First-principles data

Q: What does DFT (r2SCAN) give for Ba2Pt5Au (P2/m)?
A: The crystallographic density D_x is 11.98 g/cm3, the formation energy with respect to competing phases is 45 meV atom⁻¹, the crystal binding energy relative to isolated atoms is 5.14 eV atom⁻¹ and the Fermi-level density of states is 0.41 per eV per atom.

Q: What does DFT (r2SCAN) give for rhombohedral PbZrO₃ (R3c)?
A: The crystallographic density D_x is 7.90 g/cm3 and the crystal binding energy relative to isolated atoms is 6.12 eV atom⁻¹.
When PbZrO3 (Pbam) is measured, the density is 8.3 g/cm³.

Q: What does DFT (r2SCAN) give for Ra₄ThHg₅ (P4/mmm)?
A: The crystallographic density D_x is 9.85 g/cm3, the formation energy with respect to competing phases is 51 meV atom⁻¹, the crystal binding energy relative to isolated atoms is 1.82 eV atom⁻¹ and the Fermi-level density of states is 0.62 per eV per atom.

Q: What does DFT (r2SCAN) give for BaBi₇O (P3̄m1)?
A: The crystallographic density D_x is 8.52 g/cm3, the formation energy with respect to competing phases is 41 meV atom⁻¹, the crystal binding energy relative to isolated atoms is 2.89 eV atom⁻¹ and the Fermi-level density of states is 0.097 per eV per atom.

Task: estimate the DFT (r2SCAN) result for KDyS2 (R-3m).
Answer: crystallographic density D_x 4.28 g/cm3 and formation energy with respect to competing phases -209 meV atom⁻¹

Q: What does r²SCAN+rVV10 give for Na₅Ca₂N (R3̄m)?
A: The crystallographic density D_x is 1.39 g/cm3, the formation energy with respect to competing phases is 6 meV atom⁻¹, the crystal binding energy relative to isolated atoms is 2.20 eV atom⁻¹ and the Fermi-level density of states is 0.37 per eV per atom.

Q: What does r²SCAN+U give for CuRhO₂ (P3m1)?
A: The crystallographic density D_x is 7.47 g/cm3 and the formation energy with respect to competing phases is 152 meV atom⁻¹.

Q: What does DFT (r2SCAN) give for CrFeB₈ (P2₁/c)?
A: The crystallographic density D_x is 4.42 g/cm3, the crystal binding energy relative to isolated atoms is 5.92 eV atom⁻¹ and the Fermi-level density of states is 0.111 per eV per atom.

Q: What does DFT (r2SCAN) give for V5Se2S6 (C2/m)?
A: The crystallographic density D_x is 4.23 g/cm3, the formation energy with respect to competing phases is 5 meV atom⁻¹ and the crystal binding energy relative to isolated atoms is 4.70 eV atom⁻¹.

Task: estimate the DFT (r2SCAN) result for Pt₃Cu₂ZnH₂ (P4/mmm).
Answer: crystallographic density D_x 14.72 g/cm3, formation energy with respect to competing phases 79 meV atom⁻¹, crystal binding energy relative to isolated atoms 4.03 eV atom⁻¹ and Fermi-level density of states 0.22 per eV per atom

Task: estimate the DFT (r2SCAN) result for NaMgF₃ (Pnma).
Answer: crystallographic density D_x 3.12 g/cm3, formation energy with respect to competing phases -24 meV atom⁻¹ and crystal binding energy relative to isolated atoms 4.60 eV atom⁻¹
When NaMgF3 (Pnma) is measured, the density is 3.058 g/cm³ (neighborite, perovskite type, Pcmn, X-ray density).

Task: estimate the r²SCAN+rVV10 result for Sb2Se2S (Pnma).
Answer: crystallographic density D_x 5.30 g/cm3, formation energy with respect to competing phases 0 meV atom⁻¹ and crystal binding energy relative to isolated atoms 3.11 eV atom⁻¹

Q: What does DFT (r2SCAN) give for TcMn3B4 (Cmc21)?
A: The crystallographic density D_x is 7.10 g/cm3, the formation energy with respect to competing phases is 0 meV atom⁻¹, the crystal binding energy relative to isolated atoms is 5.54 eV atom⁻¹ and the Fermi-level density of states is 0.29 per eV per atom.

Q: What does DFT (r2SCAN) give for Ba₂C₆F₃ (P3̄m1)?
A: The crystallographic density D_x is 4.72 g/cm3, the formation energy with respect to competing phases is 9 meV atom⁻¹, the crystal binding energy relative to isolated atoms is 6.51 eV atom⁻¹ and the Fermi-level density of states is 0.16 per eV per atom.

Q: What does DFT (r2SCAN) give for Ti₄N₅ (Cmcm)?
A: The crystallographic density D_x is 4.94 g/cm3, the crystal binding energy relative to isolated atoms is 6.45 eV atom⁻¹ and the Fermi-level density of states is 0.24 per eV per atom.

Q: What does rev-vdW-DF2 give for Li₃GaGe₂ (Cmcm)?
A: The crystallographic density D_x is 3.91 g/cm3, the formation energy with respect to competing phases is 50 meV atom⁻¹ and the Fermi-level density of states is 0.24 per eV per atom.

Task: estimate the DFT (r2SCAN) result for Ni₄BeSi (C2/m).
Answer: crystallographic density D_x 7.57 g/cm3, formation energy with respect to competing phases 70 meV atom⁻¹, crystal binding energy relative to isolated atoms 4.89 eV atom⁻¹ and Fermi-level density of states 0.46 per eV per atom

Q: What does r²SCAN+U give for Ag3CuO4 (C2/c)?
A: The crystallographic density D_x is 7.49 g/cm3, the formation energy with respect to competing phases is 29 meV atom⁻¹ and the Fermi-level density of states is 0.06 per eV per atom.

Task: estimate the DFT (r2SCAN) result for NaLi₂Ca₃Mg₃SbAs₂Te₃ (P3m1).
Answer: crystallographic density D_x 3.68 g/cm3, formation energy with respect to competing phases 50 meV atom⁻¹ and crystal binding energy relative to isolated atoms 3.27 eV atom⁻¹

Task: estimate the DFT (r2SCAN) result for HfTaNb₂C₃N (P4/mmm).
Answer: crystallographic density D_x 10.89 g/cm3, formation energy with respect to competing phases 23 meV atom⁻¹, crystal binding energy relative to isolated atoms 7.82 eV atom⁻¹ and Fermi-level density of states 0.37 per eV per atom

Task: estimate the optB86b-vdW result for ThCl₂ (P6₃/mmc).
Answer: crystallographic density D_x 6.23 g/cm3 and formation energy with respect to competing phases 81 meV atom⁻¹

Q: What does DFT (r2SCAN) give for Rb₂WO₃(TeO₃) (P4̄3m)?
A: The crystallographic density D_x is 5.88 g/cm3, the formation energy with respect to competing phases is 38 meV atom⁻¹ and the crystal binding energy relative to isolated atoms is 4.82 eV atom⁻¹.

Task: estimate the DFT (r2SCAN) result for KBa11Ru3OsH24O3F (Pm).
Answer: crystallographic density D_x 5.51 g/cm3 and formation energy with respect to competing phases 42 meV atom⁻¹

Task: estimate the DFT (r2SCAN) result for Ni₂RhIr₂ (C2/m).
Answer: crystallographic density D_x 15.78 g/cm3, formation energy with respect to competing phases 40 meV atom⁻¹, crystal binding energy relative to isolated atoms 5.78 eV atom⁻¹ and Fermi-level density of states 1.18 per eV per atom

Task: estimate the DFT (PBEsol) result for YScSe₃ (Pnma).
Answer: crystallographic density D_x 5.29 g/cm3 and formation energy with respect to competing phases 15 meV atom⁻¹

Task: estimate the DFT (r2SCAN) result for K₃TeSeSBr (Pm).
Answer: crystallographic density D_x 3.00 g/cm3, formation energy with respect to competing phases 53 meV atom⁻¹ and crystal binding energy relative to isolated atoms 2.87 eV atom⁻¹

Task: estimate the r²SCAN+D4 result for Hg₂O (Cm).
Answer: crystallographic density D_x 12.03 g/cm3, formation energy with respect to competing phases 53 meV atom⁻¹ and Fermi-level density of states 0.03 per eV per atom

Task: estimate the DFT (r2SCAN) result for CsHgSb (I4/mmm).
Answer: crystallographic density D_x 4.29 g/cm3, formation energy with respect to competing phases 114 meV atom⁻¹ and crystal binding energy relative to isolated atoms 1.60 eV atom⁻¹

Q: What does r²SCAN+rVV10 give for MnSnN2 (Pna21)?
A: The crystallographic density D_x is 6.02 g/cm3, the formation energy with respect to competing phases is 114 meV atom⁻¹ and the crystal binding energy relative to isolated atoms is 4.36 eV atom⁻¹.

Q: What does r²SCAN+rVV10 give for Mn₇Sb₂S₁₀ (C2/m)?
A: The crystallographic density D_x is 4.28 g/cm3, the formation energy with respect to competing phases is 43 meV atom⁻¹ and the crystal binding energy relative to isolated atoms is 4.04 eV atom⁻¹.

Q: What does DFT (r2SCAN) give for NiBe₂ (Fd3̄m)?
A: The crystallographic density D_x is 5.12 g/cm3, the crystal binding energy relative to isolated atoms is 4.38 eV atom⁻¹ and the Fermi-level density of states is 0.606 per eV per atom.

Q: What does r²SCAN+U give for triclinic NiV₂O₆?
A: The crystallographic density D_x is 4.36 g/cm3 and the formation energy with respect to competing phases is 0 meV atom⁻¹.